First-principles data

Formula; System; Method; Remark; Result
aminated monoclinic HfO2(001) with 3.8 × 10¹⁴ cm⁻² bridging NH2 and 3.8 × 10¹⁴ cm⁻² bridging OH; RuO4 adsorbed, 1.06 nm² of surface per supercell; r2SCAN+rVV10; "not checked against measurements; includes a rearrangement of the surface; the slab has a lower form"; molecular adsorption energy, E(surface + molecule) − E(surface) − E(molecule) -0.94 eV
TiN(111), with a full layer of O in the places of the next N, and H on one O in three; "reaction Ru(C6H6)(chd) → C12H13Ru* + H* (by C-H scission; Ru(C6H6)(chd) = (benzene)(1,3-cyclohexadiene)ruthenium), 0.93 nm² cell"; optB88-vdW//r2SCAN+rVV10; "r2SCAN+rVV10 missed its lab check on barriers; a higher saddle may lie on the way; a structure isn't fully relaxed; other bonds change too"; "barrier height measured from the adsorbed state 2.88 eV; ΔETS (vs. separated reactants) 1.83 eV"